Simulation summary

| Compound | Case | Theory | Remark | E_vac − E_VBM [eV] |
|---|---|---|---|---|
| SnZnSe2 | nanosheet, +3.6% in-plane biaxial strain | PBEsol+D3(BJ) | doubtful | 5.30 |
| SnS2 (tin(IV) sulfide) | nanosheet, -1.2% in-plane biaxial strain | r²SCAN | - | 7.02 |
| BiOI (bismuthyl iodide) | nanosheet, +1.5% in-plane biaxial strain | r²SCAN | - | 6.71 |
| WMoS3Se | sheet, -1% uniaxial strain in its plane, at right angles to a shortest lattice vector | r²SCAN | doubtful | 6.08 |
| ZnBr2 (zinc dibromide) | nanosheet | r²SCAN | - | 7.39 |
| Sn2SeTe | sheet | HSE | - | 4.47 |
| ScSbSe3 | sheet, +1.6% biaxial strain in its plane | HSE | doubtful | 6.66 |
| SnGeSb4Se8 | sheet | GGA-PBEsol | doubtful | 5.53 |
| ordered W0.5Mo0.5S2 | nanosheet | rSCAN | - | 6.08 |
| NpI3 (neptunium triiodide) | nanosheet | HISS | - | 6.47 |
| TiSn2Se6 | nanosheet, +4% in-plane biaxial strain | r²SCAN | - | 6.34 |
| WSeTe | nanosheet | rev-vdW-DF2 | - | 4.71 |
| CdSn5O6 | nanosheet, +1.6% in-plane biaxial strain | GGA-PBEsol | doubtful | 4.86 |
| Sb2Te3 (antimony tritelluride) | nanosheet | r²SCAN | - | 4.98 |
| YTeCl | nanosheet | HSE | doubtful | 6.58 |
| Ge3S4Se2 | nanosheet, cell parameters taken from Sn3S4Se2 | GGA-PBEsol | - | 6.37 |
| ordered Sb2S0.5Se0.5Te2 | nanosheet, uniaxial strain of -1% parallel to the shortest primitive vector | HSE06@PBE | doubtful | 5.06 |
| PbI2 (lead diiodide) | nanosheet, -0.5% in-plane biaxial strain | GGA-PBEsol | - | 6.29 |
| BiSbTe3 | nanosheet, uniaxially strained by +4% along a shortest lattice vector, transverse dimensions unchanged | PBEsol+D3(BJ) | - | 5.21 |
| C3NH5I | nanosheet, cell parameters taken from C3NH5Br | HSE | - | 7.10 |
| GaB3N2P2 | nanosheet, uniaxially strained in-plane by +2%, normal to a shortest lattice vector, remaining dimensions unchanged | r²SCAN | doubtful | 5.31 |
| Hf3TeSeS4 | nanosheet | DFT-LDA | - | 5.78 |
| NpSeO5 | sheet | HISS | - | 8.82 |
| HfO2 | sheet | optB88-vdW | - | 8.29 |